Calculated properties

## MoSi2-type Ti₂Pd (I4/mmm)
PBEsol results
remark: without LO-TO splitting
highest Γ-point phonon frequency: 315 1/cm